Computed values

According to DFT (PBEsol), an isolated sheet of In₅GaTe₂Se₄ (-3% biaxial strain in its plane) (remark: doubtful) has an IP of 5.11 eV.

According to DFT (PBEsol), an isolated sheet of WSeTe (remark: doubtful) has an IP of 4.67 eV.

According to r2SCAN+rVV10, an isolated sheet of H₂FeO₂ has an IP of 1.27 eV.

According to DFT-LDA, an isolated sheet of Sc₂Te₃ has an IP of 5.42 eV.

At the HSE06@PBE level, a sheet of CaSn3O4 (remark: doubtful) shows an IP of 4.31 eV.

According to HSE03, an isolated sheet of B₂PN (+3% biaxial strain in its plane) has an IP of 5.61 eV.

According to HSE06@PBE, an isolated sheet of Ge₂SiP₃ has an IP of 6.07 eV.

At the hybrid DFT (HSE06) level, a sheet of SnSSe (+1.2% biaxial strain in its plane) (remark: doubtful) shows an IP of 6.67 eV.

At the revTPSS level, a sheet of GaTe (on the lattice of GaSe) shows an IP of 4.34 eV.

According to PBE0@PBE, an isolated sheet of HfZrSn₄S₁₂ (+4% uniaxial strain along a shortest lattice vector, other dimensions held) has an IP of 7.86 eV.

According to DFT (PBEsol), an isolated sheet of SnGeBi₄Te₈ (+1% uniaxial strain along a shortest lattice vector) has an IP of 4.96 eV.

According to DFT (r2SCAN), an isolated sheet of ZrNCl has an IP of 6.72 eV.

At the HSE06@PBE level, an isolated sheet of ZrSSe shows an IP of 6.23 eV.

At the DFT (PBEsol) level, a sheet of HfZrSn2S8 shows an IP of 6.56 eV.

At the HSE06@PBE level, a sheet of SnGeSSe (+1% uniaxial strain along a shortest lattice vector) shows an IP of 4.87 eV.

According to HSE06@PBE, an isolated sheet of Ge₂Bi₃SbTe₈ (-3% biaxial strain in its plane) has an IP of 4.72 eV.

According to DFT (PBE), an isolated sheet of ordered AlSe₀.₇₅S₀.₂₅ has an IP of 5.85 eV.

At the DFT-LDA level, a sheet of ZrS3 shows an IP of 6.11 eV.

At the hybrid DFT (HSE06) level, an isolated sheet of WS₂ shows an IP of 6.08 eV.

According to DFT-LDA, a sheet of Al6Se5S has an IP of 6.00 eV.

According to HSE06@PBE, an isolated sheet of In₄TeSeS₂ (+1% uniaxial strain in its plane, at right angles to a shortest lattice vector) (remark: doubtful) has an IP of 6.30 eV.

According to DFT (PBE), an isolated sheet of In₃SbSe₆ (remark: doubtful) has an IP of 5.92 eV.

According to DFT (PBE), an isolated sheet of HgPSeS₂ (on the lattice of HgSbSeS2) has an IP of 6.11 eV.

According to r2SCAN+rVV10, a sheet of ScTeCl (-1% uniaxial strain along a shortest lattice vector) has an IP of 7.27 eV.